Mo_W at the (103)[010] symmetric tilt grain boundary in C11b WSi$_{2}$, one segregated atom for every 1.00 nm² of boundary / DFT-r2SCAN (remark: not checked against measurements) / solute segregation energy to the energetically preferred site from a substitutional site in bulk WSi$_{2}$ (negative if bound): -0.03 eV
P substituting for Si at the coincidence interface of tetragonal WSi$_{2}$(110) with N-terminated TiN(111), solute replacing the most open Si atom, one per 0.71 nm², 4:9 surface-cell coincidence, 0.2° rotation, strain on TiN 1.2% and 0.4% / DFT-r2SCAN (remark: not checked against measurements; an idealized interface, with no sites tried inside the TiN) / segregation energy from substitutional solution in the WSi$_{2}$ bulk (negative when the solute is bound): -0.54 eV